Calculated properties

Cd$_{2}$ZnTe$_{3}$ in No. 36, (010)-plane biaxial strain: +1%
functional: PBEsol
electron effective mass m*: 0.06 m_e

GeZr2O6 in C2
functional: mBJ
electron effective mass m*: 1.85 m_e